r²SCAN+rVV10 run on SnGe3Se4 (Pm) finished: Pugh's ratio B/G = 1.43, speed of longitudinal sound waves = 3.19 km s⁻¹, shear wave velocity = 1.92 km s⁻¹, average sound velocity = 2.12 km s⁻¹, ΘD = 218 K, minimum lattice thermal conductivity = 0.46 W m-1 K-1
r²SCAN+rVV10 run on ordered Sc2BiSb0.5As0.5 (P2/m, #10) (remark: metallic, and in good metals electrons carry most of the heat) finished: Pugh's ratio B/G = 1.73, speed of longitudinal sound waves = 4.41 km s⁻¹, shear wave velocity = 2.52 km s⁻¹, average sound velocity = 2.80 km s⁻¹, ΘD = 287 K, minimum lattice thermal conductivity = 0.62 W m-1 K-1
r2SCAN run on Li2CaGeO4 (I-42m, #121) finished: Pugh's ratio B/G = 1.82, speed of longitudinal sound waves = 6.65 km s⁻¹, shear wave velocity = 3.75 km s⁻¹, average sound velocity = 4.17 km s⁻¹, ΘD = 561 K, minimum lattice thermal conductivity = 1.6 W m-1 K-1
r2SCAN run on PdCu4Zn (C2/m) (remark: metallic, and in good metals electrons carry most of the heat) finished: Pugh's ratio B/G = 2.91, speed of longitudinal sound waves = 4.94 km s⁻¹, shear wave velocity = 2.40 km s⁻¹, average sound velocity = 2.69 km s⁻¹, ΘD = 347 K, minimum lattice thermal conductivity = 1.0 W m-1 K-1
r2SCAN run on Ca2Ir3AlSi4 (P-4m2, #115) (remark: metallic, and in good metals electrons carry most of the heat) finished: Pugh's ratio B/G = 3.28, speed of longitudinal sound waves = 5.05 km s⁻¹, shear wave velocity = 2.35 km s⁻¹, average sound velocity = 2.65 km s⁻¹, ΘD = 307 K, minimum lattice thermal conductivity = 0.82 W m-1 K-1
r²SCAN+rVV10 run on Sn3Sb4 (P-43m, #215) finished: Pugh's ratio B/G = 1.90, speed of longitudinal sound waves = 3.17 km s⁻¹, shear wave velocity = 1.76 km s⁻¹, average sound velocity = 1.97 km s⁻¹, ΘD = 180 K, minimum lattice thermal conductivity = 0.35 W m-1 K-1
r²SCAN+U run on ZnMn3F8 (C222, #21) finished: Pugh's ratio B/G = 2.87, speed of longitudinal sound waves = 4.48 km s⁻¹, shear wave velocity = 2.18 km s⁻¹, average sound velocity = 2.45 km s⁻¹, ΘD = 299 K, minimum lattice thermal conductivity = 0.83 W m-1 K-1
r²SCAN+U run on CaZnCoF6 (P-31c) finished: Pugh's ratio B/G = 2.68, speed of longitudinal sound waves = 5.64 km s⁻¹, shear wave velocity = 2.82 km s⁻¹, average sound velocity = 3.16 km s⁻¹, ΘD = 400 K, minimum lattice thermal conductivity = 1.1 W m-1 K-1
r2SCAN run on Ca2IrGa6 (C2/m) (remark: metallic, and in good metals electrons carry most of the heat) finished: Pugh's ratio B/G = 1.93, speed of longitudinal sound waves = 4.52 km s⁻¹, shear wave velocity = 2.50 km s⁻¹, average sound velocity = 2.79 km s⁻¹, ΘD = 313 K, minimum lattice thermal conductivity = 0.76 W m-1 K-1
r2SCAN run on Hf5C4O (C2/m, #12) (remark: metallic, and in good metals electrons carry most of the heat) finished: Pugh's ratio B/G = 1.30, speed of longitudinal sound waves = 6.15 km s⁻¹, shear wave velocity = 3.79 km s⁻¹, average sound velocity = 4.18 km s⁻¹, ΘD = 538 K, minimum lattice thermal conductivity = 1.4 W m-1 K-1
r2SCAN run on LaSnSi (Cmcm, #63) (remark: metallic, and in good metals electrons carry most of the heat) finished: Pugh's ratio B/G = 1.85, speed of longitudinal sound waves = 4.39 km s⁻¹, shear wave velocity = 2.46 km s⁻¹, average sound velocity = 2.74 km s⁻¹, ΘD = 272 K, minimum lattice thermal conductivity = 0.58 W m-1 K-1
r²SCAN+rVV10 run on C35H24N2O14Rh2 (P-1, #2) finished: Pugh's ratio B/G = 2.19, speed of longitudinal sound waves = 3.46 km s⁻¹, shear wave velocity = 1.84 km s⁻¹, average sound velocity = 2.06 km s⁻¹, ΘD = 276 K, minimum lattice thermal conductivity = 0.81 W m-1 K-1